1. GaAlN2 in Pmc21, neutral N vacancy (site 1 of 2), 32-atom cell: GGA-PBE total magnetic moment per cell 1 Bohr magnetons, largest on-site spin moment 0.151 Bohr magnetons
2. tetragonal AgAlTe2 in I-42d, No. 122, Ge incorporated on the Al sublattice (GeAl), substituted fraction x = 1/10: DFT-LDA (remark: doubtful) total magnetic moment per cell 0.193 Bohr magnetons, largest on-site spin moment 0.023 Bohr magnetons
3. tetragonal Mn3O4 in I41/amd, No. 141, B incorporated on the O sublattice (BO), substituted fraction x = 1/16: GGA-PBE (remark: not the ground state; doubtful: the moment doesn't fit the electron count, so bands are partly filled on this k-mesh) total magnetic moment per cell 47.56 Bohr magnetons, largest on-site spin moment 3.867 Bohr magnetons
4. CaBr2, neutral Br monovacancy (VBr) in a sheet, 36 atoms per supercell: GGA-PBE total magnetic moment per cell 1 Bohr magnetons, largest on-site spin moment 0.052 Bohr magnetons
5. orthorhombic Cd3SSeTe in Imm2, No. 44, neutral Cd monovacancy (VCd) (next to 2 S and 2 Se), 30 atoms per supercell: DFT-LDA (remark: doubtful) total magnetic moment per cell 0.000 Bohr magnetons, largest on-site spin moment 0.000 Bohr magnetons
6. PbGe3O8 in Immm, Ga substituting for Ge (site 2 of 2), 1 in 6: WC (remark: doubtful) total magnetic moment per cell 0.351 Bohr magnetons, largest on-site spin moment 0.053 Bohr magnetons
7. MgCdS2O8 in Amm2, N substituting for O (site 2 of 4), 12.5% N: r²SCAN total magnetic moment per cell 1 Bohr magnetons
8. orthorhombic NbVO5 in Pnma, No. 62, Sn incorporated on the vanadium sublattice (Sn_V), substituted fraction x = 1/4: r²SCAN (remark: doubtful) total magnetic moment per cell 0.037 Bohr magnetons, largest on-site spin moment 0.073 Bohr magnetons
9. Zr3GeO8 in I-42m, Ta substituting for Zr (4-fold site), 1 in 6: r²SCAN total magnetic moment per cell 1 Bohr magnetons, largest on-site spin moment 0.630 Bohr magnetons
10. trigonal HgZn3S3Se in P3m1, No. 156, Au incorporated on the Hg sublattice (AuHg), substituted fraction x = 1/4: PBE+D3(BJ) (remark: doubtful: the moment doesn't fit the electron count, so bands are partly filled on this k-mesh) total magnetic moment per cell 0.556 Bohr magnetons, largest on-site spin moment 0.153 Bohr magnetons
11. rhombohedral ScIn2Al2N5 in R3m, No. 160, Cd incorporated on the Al sublattice (CdAl) (site 1 of 2), with 16.7% cadmium: GGA-PBEsol (remark: doubtful: the moment doesn't fit the electron count, so bands are partly filled on this k-mesh) total magnetic moment per cell 0.607 Bohr magnetons, largest on-site spin moment 0.091 Bohr magnetons
12. Be4TeO7 in F-43m, neutral H interstitial, 48-atom cell: GGA-PBE (remark: doubtful) total magnetic moment per cell 0.407 Bohr magnetons, largest on-site spin moment 0.079 Bohr magnetons
13. rhombohedral Al4P3As in R3m, No. 160, Se incorporated on the As sublattice (SeAs), substituted fraction x = 1/4: GGA-PBE (remark: doubtful) total magnetic moment per cell 0.334 Bohr magnetons, largest on-site spin moment 0.005 Bohr magnetons
14. orthorhombic HfTiO4 in Pmc21, No. 26, neutral Hf monovacancy (VHf), 24 atoms per supercell: DFT-LDA (remark: doubtful: the run may have ended in a false, metastable or unconverged electronic or spin state) total magnetic moment per cell 0.000 Bohr magnetons, largest on-site spin moment 0.000 Bohr magnetons
15. 21R-SiC, Ga incorporated on the Si sublattice (GaSi) (site 2 of 7), with 14.3% gallium: GGA-PBEsol (remark: doubtful) total magnetic moment per cell 0.150 Bohr magnetons, largest on-site spin moment 0.058 Bohr magnetons
16. orthorhombic TiGeO4 in Cmmm, No. 65, neutral Ge monovacancy (VGe), 24 atoms per supercell: GGA-PBEsol total magnetic moment per cell 4 Bohr magnetons, largest on-site spin moment 0.849 Bohr magnetons
17. Ga3AlP4 in P-4m2, Si substituting for P (next to 4 Ga), 1 in 16: r²SCAN (remark: doubtful) total magnetic moment per cell 0.265 Bohr magnetons, largest on-site spin moment 0.048 Bohr magnetons
18. trigonal SnTiS4 in P-3m1, No. 164, As incorporated on the S sublattice (AsS) (next to 3 Ti), with 6.25% arsenic: PBE+D3(BJ) (remark: doubtful) total magnetic moment per cell 0.078 Bohr magnetons, largest on-site spin moment 0.014 Bohr magnetons
19. monoclinic Pb3ZrTi2O9 in Pm, No. 6, Nb incorporated on the Ti sublattice (NbTi) (5-fold site), substituted fraction x = 1/4: HSE (remark: doubtful) total magnetic moment per cell 0.009 Bohr magnetons, largest on-site spin moment 0.012 Bohr magnetons
20. t-ZrO2, Sc incorporated on the Zr sublattice (ScZr), substituted fraction x = 1/8: WC (remark: doubtful) total magnetic moment per cell 0.310 Bohr magnetons, largest on-site spin moment 0.026 Bohr magnetons
21. Mo2S3Se in P-6m2, Re substituting for Mo (site 1 of 3), 1 in 12: DFT-LDA (remark: doubtful) total magnetic moment per cell 0.003 Bohr magnetons, largest on-site spin moment 0.000 Bohr magnetons
22. monoclinic Ge3Si3N8 in C2, No. 5, neutral Si monovacancy (VSi) (site 1 of 2), 28 atoms per supercell: PBE+D3 total magnetic moment per cell 4 Bohr magnetons, largest on-site spin moment 0.630 Bohr magnetons
23. trigonal In3Ga5N8 in P3m1, No. 156, Zn incorporated on the In sublattice (ZnIn) (site 2 of 3), with 16.7% zinc: GGA-PBE (remark: doubtful) total magnetic moment per cell 0.215 Bohr magnetons, largest on-site spin moment 0.119 Bohr magnetons
24. M'-YTaO4 in P2/c, No. 13, neutral Y monovacancy (VY), 24 atoms per supercell: GGA-PBE total magnetic moment per cell 3 Bohr magnetons, largest on-site spin moment 0.441 Bohr magnetons
25. thenardite (Na2SO4) in Fddd, Cl substituting for O, 1 in 16: PW91 total magnetic moment per cell 1 Bohr magnetons, largest on-site spin moment 0.239 Bohr magnetons
26. rhombohedral ScAl3O6 in R3, No. 146, N incorporated on the O sublattice (NO) (site 2 of 2), with 8.33% nitrogen: WC total magnetic moment per cell 1 Bohr magnetons, largest on-site spin moment 0.732 Bohr magnetons
27. triclinic Na2H6SeSO10 in P1, No. 1, Hg incorporated on the Na sublattice (HgNa) (site 1 of 2), substituted fraction x = 1/4: GGA-PBEsol total magnetic moment per cell 1 Bohr magnetons, largest on-site spin moment 0.242 Bohr magnetons
28. CdMgBr2I2 in Pmm2, Se substituting for I (next to 2 Cd), 1 in 8: DFT-LDA (remark: doubtful: the moment doesn't fit the electron count, so bands are partly filled on this k-mesh) total magnetic moment per cell 0.716 Bohr magnetons, largest on-site spin moment 0.591 Bohr magnetons
29. rhombohedral InScZnO4 in R3m, No. 160, neutral interstitial F atom (F_i), 28 atoms per supercell: HSE (remark: doubtful) total magnetic moment per cell 0.001 Bohr magnetons, largest on-site spin moment 0.059 Bohr magnetons
30. hexagonal NaBeAs in P63/mmc, No. 194, B incorporated on the Be sublattice (BBe), substituted fraction x = 1/8: GGA-PBEsol (remark: doubtful: the moment doesn't fit the electron count, so bands are partly filled on this k-mesh) total magnetic moment per cell 0.556 Bohr magnetons, largest on-site spin moment 0.114 Bohr magnetons
31. trigonal GaAlNP in P3m1, No. 156, Pb incorporated on the Al sublattice (PbAl) (3-fold site), substituted fraction x = 1/8: GGA-PBEsol (remark: doubtful) total magnetic moment per cell 0.264 Bohr magnetons, largest on-site spin moment 0.039 Bohr magnetons
32. monoclinic InAlPAs in Pm, No. 6, neutral P monovacancy (VP) (site 1 of 3), 24 atoms per supercell: mBJ (remark: doubtful) total magnetic moment per cell 0.037 Bohr magnetons, largest on-site spin moment 0.003 Bohr magnetons